{"formula": "Al4Hf2C5", "sg": "C2/m", "xc": "DFT-PBEsol", "mean density of states in a window of roughly ±0.4 eV centred on E_F [states/eV per atom]": 0.148}
{"formula": "GeO₂", "sg": "C2/m", "case": "vanadium substituting for germanium (5-fold site), 1 in 12", "xc": "DFT-r2SCAN", "remark": "doubtful: it includes the strain energy of another functional's geometry", "substitution energy [eV]": -2.99}
{"formula": "Y3Lu2AlO9", "sg": "P31m", "xc": "DFT-PBEsol", "hole effective mass (harmonic mean over directions) [m_e]": 1.058}
{"formula": "CrB-type SiZr", "case": "(001) surface plane, 5.7 Å film", "xc": "DFT-PBE", "computed bandgap [eV]": 0.00, "lab value": "bulk SiZr (B27, Pnma): band gap = 0 eV (metallic, no gap)"}